Simulation summary

HSE12s predicts that La₅Ga₂ [Ibam, #72] has a calculated electronic band gap of 0.00 eV.
r²SCAN predicts that Cl substituting for S (site 1 of 3) in La₃NiInS₇ [P6₃, #173] (1 of 14 replaced) (remark: not the ground state) has a total spin moment per cell of 3 μB.
HSE06 gives Mo₂Ru₃Co₃ [P6̄m2, #187] a density of states within about 0.4 eV of the Fermi energy of 0.477 states/eV per atom.
evGW@r²SCAN predicts that Ba₄SrMg₃Si₄ [Pm, #6] (remark: doubtful) has a calculated electronic band gap of 0.22 eV.
GGA-PBEsol gives the Eu₂O₂S (101̄1) surface [P3̄m1, #164] (d_slab = 11.9 Å) an average nearest-neighbor distance of 2.337 angstrom, a film thickness (nucleus to nucleus) of 10.71 angstrom and a separation of the closest pair of atoms of 2.121 angstrom.
r²SCAN gives NaPdTl₂F₆ [I4/mmm, #139] an a-axis lattice constant of 5.947 angstrom, a cell parameter along the c axis of 8.846 angstrom, a density of 6.923 g/cc, an average nearest-neighbor distance of 2.237 angstrom and a separation of the closest pair of atoms of 1.964 angstrom.
r²SCAN+D3(BJ) predicts that WSTe [Pmma] has a calculated Eg^dir of 1.126 eV.
HSE06 predicts that neutral Zn on the Te site (site 6 of 7) in CdZn₇SeTe₇ [Pm, #6] (pure-element reservoirs, 32-atom supercell) (remark: doubtful: it includes the strain energy of another functional's geometry) has a formation enthalpy of 3.35 eV.
HSE06 predicts that Cs4In2SeCl9 [Cm] (close pair) (remark: doubtful: it includes the strain energy of another functional's geometry) has a pair interaction energy (negative = attractive) of -2.913 eV.
HSE06 gives a neutral Si vacancy defect (site 1 of 3) in PtNi₂Si₃ [R3m, #160] (24 atoms per supercell) a density of states within about 0.4 eV of the Fermi energy of 0.316 states/eV per atom.
v2-sregTM gives a sheet of ZrNbTe4 [C2/m] (1 layer) an E_vac − EF of 4.75 eV.
r²SCAN gives a neutral Co vacancy defect in Mo₂CoNi [P4/mmm, #123] (32 atoms per supercell) a density of states within about 0.4 eV of the Fermi energy of 0.765 states/eV per atom, a spin polarisation in the vicinity of the Fermi level of 11.82 %, a total spin moment per cell of 5.479 μB and a maximum local spin moment of 1.454 μB.